Computed values

Q: What does DFT-r2SCAN give for D022 VNi$_{3}$ (I4/mmm)?
A: The superconducting transition temperature for μ* = 0.10 is 0.00 K and the superconducting transition temperature for μ* = 0.16 is 0.00 K.

Q: What does DFT-r2SCAN give for orthorhombic ordered TiGe$_{1.5}$Si$_{0.5}$ (Pmma)?
A: The superconducting transition temperature for μ* = 0.10 is 0.00 K and the superconducting transition temperature for μ* = 0.16 is 0.00 K.

Task: estimate the DFT-r2SCAN result for tetragonal SrPdSi$_{3}$ (I4mm).
Answer: superconducting transition temperature for μ* = 0.10 4.0 K and superconducting transition temperature for μ* = 0.16 1.5 K

Task: estimate the DFT-r2SCAN result for tetragonal scandium disilicide (I4$_{1}$/amd).
Answer: superconducting transition temperature for μ* = 0.10 3.4 K and superconducting transition temperature for μ* = 0.16 0.99 K